* monoclinic Sr2Mg2Au2Si3Ge (C2): HSE06 heat of formation -0.49 eV per atom